When FeCoP (space group Pnma) is calculated with DFT-r2SCAN, the bulk modulus is 192 GPa.

We ran DFT-r2SCAN on Sc2Hf3Ir3Cu2Sn2Sb3 (space group R3m) and found that its bulk modulus is 133 GPa.

We ran DFT-PBEsol on Ti5Ge4 (space group Pnma) and found that its bulk modulus is 142 GPa.

When Ag2Hg4Ni3F30 (space group P-1) is calculated with r2SCAN+rVV10, the bulk modulus is 37 GPa.

When Li3Ti3Ta5Ir8Si8 (space group Amm2) is calculated with DFT-r2SCAN, the bulk modulus is 208 GPa.

We ran r2SCAN+rVV10 on RbAlF4 (space group P4/mbm) and found that its bulk modulus is 57 GPa.

When La3BSb (space group Pm-3m) is calculated with DFT-r2SCAN, the bulk modulus is 52 GPa.

When Cd4Te3Se (space group P-43m) is calculated with r2SCAN+rVV10, the bulk modulus is 45 GPa.

We ran DFT-r2SCAN on Ca4ZnO5 (space group I4/m) and found that its bulk modulus is 125 GPa.

We ran r2SCAN+rVV10 on SrCuN (space group P4/mmm) and found that its bulk modulus is 89 GPa.

We ran DFT-r2SCAN on GaTaTe (space group P4/nmm) and found that its bulk modulus is 47 GPa.

When CoAlGeO5 (space group Cc) (no spin) is calculated with DFT-r2SCAN, the bulk modulus is 241 GPa.

When Li3PaO4 (space group Pm-3n) is calculated with DFT-r2SCAN, the bulk modulus is 174 GPa.

When Ti22N29 (space group C2/m) is calculated with DFT-r2SCAN, the bulk modulus is 230 GPa.

When Mg3ZnTe4 (space group I-42m) is calculated with DFT-r2SCAN, the bulk modulus is 40 GPa.

When Na2Sr7O8 (space group R-3m) is calculated with r2SCAN+rVV10, the bulk modulus is 88 GPa.